Computed values

C1 Ti2 (#227), single copper impurity atom by r²SCAN (remark: it replaces Ti; with a chemical potential of 0.0 eV for the replaced atom) => heat of solution from its element 2.88 eV
Ba1 La2 O5 Zn1 (#140), (112)-oriented surface, half a layer of Zn₂O₂ termination above O by r²SCAN => surface energy 0.98 J/m2
Y2Rh2In3 (C2/m), (001) surface, ending in half a plane of In over In by r²SCAN => work function 4.36 eV
V5 W3 (#65) by r²SCAN => nearest neighbours (V–V) 2.61 Å, nearest neighbours (V–W) 2.61 Å
La1 Mg2 P3 Zn1 (#194), (0001)-oriented surface, half a layer of ZnP termination above Mg by r²SCAN => tensile surface stress averaged over directions 0.2 N/m
As1 Ga1, vacancy–oxygen defect pair (v_{Ga}–O_{As}) by r²SCAN (remark: v_Ga can rearrange into a lower defect) => binding energy (positive if they attract) (O_As(+1) + v_Ga(-1) → O_As–v_Ga(0)) 1.50 eV, binding energy (positive if they attract) (O_As(+1) + v_Ga(-2) → O_As–v_Ga(-1)) 1.75 eV, binding energy (positive if they attract) (O_As(+1) + v_Ga(-3) → O_As–v_Ga(-2)) 1.96 eV
SrSnTeO6 (P312), La on Sr's site, in the growth that favours it most by r2SCAN with HSE06 band edges (remark: further charges may be stable) => formation energy with Fermi level in mid gap -0.55 eV
Ca2SnO4 (Imma), Al on Sn's site by HSE (remark: further charges may be stable) => transition level above valence band (0/-1) 1.00 eV, transition level below conduction band (0/-1) 2.73 eV
trigonal YOF, substitutional zirconium on the yttrium site by HSE => transition level above valence band (-2/-3) 6.62 eV, transition level below conduction band (-2/-3) 0.02 eV
F2 Mg1 Mn1 O8 P2 V1 (#2) by r²SCAN => nearest neighbours (P–O) 1.51 Å, nearest neighbours (V–O) 1.93 Å, nearest neighbours (Mn–O) 1.96 Å, nearest neighbours (Mg–F) 1.99 Å
B2 RuAl, (110)-oriented surface, RuAl termination above RuAl by r²SCAN => outer atoms move out from slab middle (Ru) -0.01 Å, outer atoms move out from slab middle (Al) -0.04 Å
LiCa2C3H (P4/mbm), (201) surface, ending in half a plane of H over C, from the bulk band edges by r²SCAN => ionization energy 3.41 eV
SiSe2 (P21/c), F on Se's site, site 4e at 0.28 0.03 0.62 by r2SCAN+rVV10 with HSE06 band edges => zero phonon line (hole capture at charge -1) 1.64 eV, relaxation energy (hole capture at charge -1) 0.63 eV, mean phonon energy (hole capture at charge -1) 31 meV, classical barrier to nonradiative capture (hole capture at charge -1) 0.40 eV, emission peak if radiative (hole capture at charge -1) 1.00 eV, emission width at 300 K (hole capture at charge -1) 0.45 eV
Sr3Ga3Ge2SbO14 (P321), neutral Ga vacancy, Ga-rich by r²SCAN => formation energy 9.79 eV
ZnBeTe2 (Pmn21), Li on Zn's site, in the growth that favours it most by r2SCAN+rVV10 with HSE06 band edges => formation energy with Fermi level at valence band top (charge 0) 0.81 eV, formation energy with Fermi level at valence band top (charge -1) 0.88 eV
BaCo2V2O8 (I41/acd), (101) surface, ending in O (out of CoO2) over CoO (out of CoO2) and O by r2SCAN+U => surface energy 0.77 J/m2